| Crystal | Symmetry | System | experimental value | Theory | Result |
|---|---|---|---|---|---|
| MgNiSi2O6 | #14 | - | - | r2SCAN+U | ρ_calc 3.78 g/cm³; energy relative to competing phases 10 meV per atom |
| CaZrSe3 | #62 | - | - | r²SCAN | ρ_calc 4.88 g/cm³; energy relative to competing phases 73 meV per atom; atomisation energy per atom 4.87 eV atom⁻¹ |
| NbWMn6 | #123 | - | - | r²SCAN | ρ_calc 8.53 g/cm³; energy relative to competing phases 141 meV per atom; atomisation energy per atom 4.10 eV atom⁻¹; total DOS at the Fermi energy 0.84 per eV per atom |
| Sr2ZnSiS5 | #62 | - | - | r²SCAN | ρ_calc 3.37 g/cm³; energy relative to competing phases 115 meV per atom; atomisation energy per atom 4.24 eV atom⁻¹ |
| Y5Mo2O12 | C2/m | - | - | r2SCAN+rVV10 | ρ_calc 5.54 g/cm³; energy relative to competing phases -32 meV per atom; atomisation energy per atom 6.98 eV atom⁻¹ |
| In5BiSe | #11 | - | - | r2SCAN+rVV10 | ρ_calc 7.07 g/cm³; energy relative to competing phases 91 meV per atom; atomisation energy per atom 2.75 eV atom⁻¹; total DOS at the Fermi energy 0.31 per eV per atom |
| LaSbTe3 | P21 | - | - | r2SCAN+rVV10 | ρ_calc 6.55 g/cm³; energy relative to competing phases 37 meV per atom; atomisation energy per atom 3.90 eV atom⁻¹; total DOS at the Fermi energy 0.16 per eV per atom |
| Bi2S5 | #79 | - | - | r2SCAN+rVV10 | ρ_calc 4.76 g/cm³; energy relative to competing phases 86 meV per atom; atomisation energy per atom 3.16 eV atom⁻¹ |
| Pt9Si | #63 | - | - | r²SCAN | ρ_calc 19.24 g/cm³; energy relative to competing phases 108 meV per atom; atomisation energy per atom 5.71 eV atom⁻¹; total DOS at the Fermi energy 1.14 per eV per atom |
| Y3TiO6 | #65 | - | - | r2SCAN+U | ρ_calc 3.98 g/cm³; energy relative to competing phases 288 meV per atom |
| Y2FeS5 | P1 | - | - | r2SCAN+rVV10 | ρ_calc 4.21 g/cm³; energy relative to competing phases 77 meV per atom; atomisation energy per atom 5.28 eV atom⁻¹; total DOS at the Fermi energy 0.08 per eV per atom |
| Ni4PdPt | #38 | - | - | r²SCAN | ρ_calc 12.14 g/cm³; energy relative to competing phases 30 meV per atom; atomisation energy per atom 4.77 eV atom⁻¹; total DOS at the Fermi energy 1.24 per eV per atom |
| Na3Zr2ClO6 | Cm | - | - | r²SCAN | ρ_calc 3.62 g/cm³; energy relative to competing phases 197 meV per atom; atomisation energy per atom 5.24 eV atom⁻¹ |
| Mg5MnV2O8 | I212121 | - | - | r2SCAN+U | ρ_calc 4.34 g/cm³; energy relative to competing phases 31 meV per atom |
| YFe5P3 | Pnma | - | - | r²SCAN | ρ_calc 6.39 g/cm³; energy relative to competing phases 22 meV per atom; atomisation energy per atom 4.80 eV atom⁻¹; total DOS at the Fermi energy 0.46 per eV per atom |
| RuRhAs2 | #31 | - | - | GGA-PBEsol | ρ_calc 9.72 g/cm³; energy relative to competing phases -17 meV per atom; total DOS at the Fermi energy 0.26 per eV per atom |
| HfTa2W2B4C3 | #187 | - | - | GGA-PBEsol | ρ_calc 13.68 g/cm³; energy relative to competing phases 40 meV per atom; total DOS at the Fermi energy 0.09 per eV per atom |
| NdMo2O7 | P42/mnm | - | - | r²SCAN | ρ_calc 5.80 g/cm³; energy relative to competing phases 84 meV per atom; total DOS at the Fermi energy 0.12 per eV per atom |
| Y2O3 | #62 | spin-restricted | Y2O3 (Ia-3): density 5.01 g/cm³ (298 K) | r2SCAN+U | ρ_calc 5.32 g/cm³ |
| SnIr2O6 | Pmn21 | - | - | r2SCAN+rVV10 | ρ_calc 10.04 g/cm³; energy relative to competing phases 17 meV per atom; atomisation energy per atom 5.26 eV atom⁻¹; total DOS at the Fermi energy 0.31 per eV per atom |
| α-MnO2 | - | - | density 4.21 g/cm³ (α); MnO2 (phase not stated): cohesive energy 1299.1 kJ/mol, or 4.4881 eV per atom (298 K) | r²SCAN | ρ_calc 4.32 g/cm³; energy relative to competing phases 15 meV per atom; atomisation energy per atom 4.96 eV atom⁻¹ |
| ZnGa2O2 | #11 | - | - | r²SCAN | ρ_calc 6.08 g/cm³; energy relative to competing phases 90 meV per atom; atomisation energy per atom 3.89 eV atom⁻¹; total DOS at the Fermi energy 0.12 per eV per atom |
| Zn2ZrO4 | #166 | - | - | r²SCAN | ρ_calc 5.87 g/cm³; energy relative to competing phases 156 meV per atom; atomisation energy per atom 5.24 eV atom⁻¹ |
| TiW2O6 | Pmn21 | - | - | r2SCAN+U | ρ_calc 8.39 g/cm³; energy relative to competing phases 16 meV per atom |